DFT results

Compound  Space group  System  Theory  Remark  Result
Ga4AlP3Sb2  Cm  (010) surface, 4.0 Å film  HSE06  -  ionization energy 5.72 eV
ScRuPtSn  I-4m2  (100) slab, 4.3 Å film  PBEsol  -  surface energy 1.57 J/m²
La3Pt7Ag2  C2/m  -  optPBE-vdW  -  density of states within about 0.4 eV of the Fermi level 0.566 states/eV per atom
TiAl2  I41/amd  -  revTPSS  -  density of states within about 0.4 eV of the Fermi level 0.446 states/eV per atom
ScZrIn  I4mm  -  PBEsol  -  theoretical band gap 0.00 eV
Nb6CoRh  Pm-3  -  LDA  doubtful: it includes the strain energy of another functional's geometry  formation energy -0.16 eV per atom
LaSc2Ni  P4/mmm  -  mBEEF  doubtful: it includes the strain energy of another functional's geometry  formation energy -0.22 eV per atom
Cu2GeSe3  Cmc21  (100) surface, 5.8 Å film  r²SCAN+SOC  doubtful: it includes the strain energy of another functional's geometry  surface energy 0.27 J/m²
cadmium tin diphosphide chalcopyrite  -  Er atom occupying a Sn lattice site, 1 in 8  PBEsol  -  lattice constant a 5.854 Å; lattice constant c 11.81 Å; mean distance from the doped site to its 4 nearest neighbours 2.667 Å; change in volume per atom 1.005 %
CrIr5  P4/mmm  -  PBEsol  -  volume 13.6 Å³ per atom
YNi2Ga  P6_3/mmc  (11-20) slab, 10.2 Å film  LDA  -  work function 4.23 eV
LiH2N  C2/c  -  HSE06+D3  -  theoretical smallest direct gap 4.095 eV; hole mass (harmonic mean over directions) 1.229 m_e